Relaxed structures from a DFT study of these cases:
- an O vacancy with added NH near the interface of monoclinic HfO2(001) on amorphous SiO2
- an O vacancy near the interface of monoclinic HfO2(001) on amorphous SiO2

They can include metastable forms and reference structures, such as a clean host or a free molecule. Learned potentials proposed many of the starting structures, and made any amorphous part.

A periodic cell (Hf50O178Si39), relaxed in r2SCAN:
267
Lattice="11.4649 0 0 0.1224 11.5557 0 0 0 26.6217" pbc="T T T"
O 10.49 1.849 0.116
O 0.528 4.087 0.056
O 2.878 8.636 0.084
O 7.938 8.842 0.121
O 3.45 11.327 0.087
O 1.153 6.741 0.182
O 6.173 4.165 0.3
O 2.792 2.304 0.504
O 9.639 5.317 0.514
O 0.592 9.321 0.488
O 7.459 0.262 0.626
Hf 5.686 11.415 0.691
O 5.447 7.025 0.783
Hf 3.535 6.782 0.981
Hf 10.004 9.022 0.979
Hf 0.788 2.238 1.223
Hf 7.774 4.494 1.251
Hf 9.132 0.788 1.411
Hf 4.741 3.192 1.368
Hf 2.415 10.098 1.548
Hf 0.141 5.593 1.578
Hf 6.828 7.995 1.691
O 1.205 0.318 1.776
O 8.32 2.689 1.817
O 3.631 4.889 1.758
O 5.873 9.743 1.905
O 10.643 7.363 2.003
O 5.485 1.453 2.348
O 10.143 10.693 2.407
O 0.929 3.781 2.541
O 7.76 6.172 2.469
O 3.307 8.367 2.577
O 10.827 1.751 2.735
O 8.627 8.674 2.74
O 6.31 4.027 2.825
O 1.71 6.285 2.796
O 3.868 10.969 2.786
O 3.561 2.85 3.234
O 10.342 5.121 3.227
O 8.152 0.557 3.299
O 1.252 9.732 3.264
O 5.906 7.588 3.515
Hf 0.222 0.002 3.654
Hf 7.157 2.301 3.692
Hf 2.641 4.619 3.696
Hf 9.514 6.976 3.721
Hf 4.852 9.358 3.765
Hf 3.988 1.055 4.037
Hf 1.793 7.938 4.139
Hf 8.682 10.304 4.115
Hf 10.88 3.354 4.152
Hf 6.343 5.692 4.18
O 1.955 0.769 4.416
O 8.871 3.043 4.503
O 4.345 5.4 4.475
O 6.675 10.02 4.484
O 11.25 7.559 4.573
O 5.888 1.31 5.042
O 1.329 3.631 5.094
O 8.246 5.928 5.119
O 10.566 10.546 5.057
O 3.671 8.244 5.179
O 11.157 1.461 5.312
O 6.617 3.775 5.386
O 2.084 6.078 5.405
O 8.978 8.387 5.398
O 4.398 10.722 5.375
O 3.617 2.031 5.914
O 1.389 8.986 5.924
O 10.518 4.378 5.959
O 8.298 11.288 5.959
O 5.992 6.588 6.077
Hf 1.606 1.715 6.284
Hf 8.498 4.051 6.345
Hf 6.304 10.949 6.325
Hf 3.957 6.355 6.378
Hf 10.88 8.631 6.361
Hf 9.929 0.421 6.721
Hf 5.343 2.726 6.722
Hf 0.797 5.055 6.782
Hf 7.734 7.356 6.81
Hf 3.133 9.649 6.781
O 8.972 2.223 7.131
O 4.381 4.507 7.117
O 2.177 11.442 7.083
O 11.353 6.864 7.241
O 6.768 9.134 7.152
O 6.241 1.031 7.687
O 1.679 3.344 7.697
O 10.909 10.291 7.659
O 8.613 5.657 7.766
O 4.074 7.936 7.8
O 0.104 1.294 7.87
O 7.041 3.627 7.985
O 2.483 5.914 8.022
O 4.824 10.495 7.985
O 9.401 8.212 8.082
O 2.048 9.26 8.516
O 8.905 0.093 8.616
O 4.304 2.4 8.562
O 11.185 4.715 8.607
O 6.739 7.059 8.72
Hf 7.927 1.864 8.918
Hf 3.351 4.194 8.945
Hf 1.065 11.084 8.914
Hf 5.745 8.823 9.01
Hf 10.282 6.51 9.067
Hf 4.729 0.564 9.334
Hf 0.141 2.84 9.333
Hf 7.144 5.201 9.412
Hf 2.596 7.538 9.439
Hf 9.486 9.835 9.447
O 2.752 0.144 9.714
O 5.138 4.906 9.794
O 7.462 9.585 9.823
O 9.62 2.509 9.854
O 0.605 7.044 9.958
O 11.383 9.863 10.175
O 6.643 0.803 10.311
O 2.031 3.154 10.272
O 0.46 1.002 10.36
O 9.002 5.389 10.384
O 4.508 7.726 10.43
O 7.333 3.291 10.537
O 2.885 5.564 10.611
O 5.17 10.198 10.629
O 9.73 7.905 10.787
O 4.324 1.569 11.098
O 2.251 8.802 11.103
O 11.26 3.851 11.241
Hf 2.218 1.287 11.377
O 9.163 10.827 11.392
O 6.769 6.1 11.509
Hf 9.23 3.683 11.581
Hf 4.77 5.865 11.604
Hf 0.215 8.24 11.625
Hf 7.117 10.486 11.687
Hf 6.134 2.195 11.809
Hf 1.545 4.589 11.983
Hf 3.918 9.338 12.027
O 5.016 3.872 12.412
Hf 8.428 7.03 12.398
O 7.497 8.76 12.447
O 1.546 6.829 12.525
O 2.914 11.124 12.453
Hf 10.341 0.003 12.731
O 2.532 2.888 12.788
O 0.322 9.956 12.811
O 0.77 0.746 12.863
O 7.325 0.77 12.946
O 9.657 1.937 13.041
O 4.122 7.509 13.003
O 7.528 3.223 13.066
O 9.399 5.028 13.068
O 5.457 10.61 13.147
O 10.54 7.169 13.183
O 3.291 5.244 13.261
Si 3.957 3.22 13.503
Si 1.609 10.849 13.466
O 4.83 1.706 13.606
O 0.493 4.811 13.628
Si 2.764 6.751 13.594
Si 8.19 1.94 13.777
Si 10.642 5.665 13.928
O 2.379 9.326 13.917
Si 5.069 0.186 14.283
O 8.044 6.885 14.368
O 10.039 10.92 14.542
O 3.849 3.523 15.049
O 1.46 11.368 15.045
O 2.304 7.132 15.109
O 3.958 11.296 15.177
Si 1.773 8.665 15.319
O 6.213 0.349 15.4
O 8.154 1.933 15.392
O 0.172 8.85 15.423
O 10.484 5.494 15.533
Si 10.329 9.815 15.715
Si 8.152 7.525 15.829
O 9.027 8.884 15.775
Si 2.666 11.064 16.087
Si 6.855 1.509 16.313
O 6.684 7.856 16.399
O 5.921 2.821 16.511
Si 4.522 3.644 16.494
O 2.487 9.498 16.518
O 4.688 5.223 16.766
O 8.79 6.6 17.026
Si 10.187 5.802 17.092
O 10.522 10.498 17.18
O 2.626 0.44 17.362
O 3.441 3.017 17.501
O 4.467 7.785 17.605
O 11.422 6.703 17.665
Si 5.984 8.377 17.743
O 7.151 0.867 17.76
O 6.247 9.971 17.801
Si 4.076 6.229 17.886
O 2.488 6.036 18
O 10.065 4.553 18.161
Si 2.913 1.726 18.287
Si 7.087 11.066 18.661
Si 1.114 6.394 18.762
Si 10.219 10.633 18.769
O 1.495 2.074 18.935
O 8.607 10.62 19.037
O 6.524 7.787 19.169
O 10.82 0.433 19.278
O 4.073 1.354 19.322
O 4.809 5.779 19.257
O 10.879 9.425 19.637
Si 10.666 4.362 19.688
O 0.615 5.161 19.69
O 1.381 7.685 19.676
Si 0.338 1.538 19.924
Si 6.015 6.519 20.036
O 6.155 11.29 19.976
O 10.878 2.835 20.166
O 7.256 5.526 20.266
Si 0.758 8.959 20.42
O 1.886 10.135 20.418
Si 4.871 0.712 20.559
O 9.697 4.973 20.832
O 1.119 0.958 21.244
O 5.734 1.85 21.297
O 3.7 0.041 21.499
Si 8.234 5.081 21.476
O 5.391 6.902 21.492
Si 2.224 11.24 21.568
O 5.14 4.268 21.957
O 0.46 8.587 21.979
O 7.667 3.649 22.056
Si 6.162 3.05 22.266
Si 4.983 5.764 22.57
O 8.236 6.237 22.636
O 1.779 10.586 23.007
O 3.504 5.89 23.144
Si 0.75 9.351 23.38
O 5.99 2.43 23.767
O 5.976 5.854 23.845
Si 7.374 6.622 23.97
O 10.806 9.852 23.969
O 10.104 0.719 24.343
O 7.096 8.18 24.261
O 11.212 2.996 24.421
O 1.718 4.64 24.37
O 8.287 10.405 24.507
O 3.506 1.427 24.571
Si 3.216 5.169 24.576
O 1.333 8.394 24.556
Si 4.801 2.414 24.849
O 10.729 5.523 24.752
Si 9.809 10.777 24.816
O 4.166 3.889 24.898
Si 0.329 4.362 25.068
Si 11.079 1.624 25.214
O 8.155 6.027 25.264
Si 7.272 9.417 25.307
O 1.117 1.079 25.673
O 5.942 10.206 25.725
O 3.443 6.185 25.753
Si 9.686 6.229 25.761
Si 2.756 1.095 25.972
O 10.13 7.743 25.994
Si 1.379 8.22 26.165
O 5.235 1.832 26.323
O 9.973 10.778 26.435
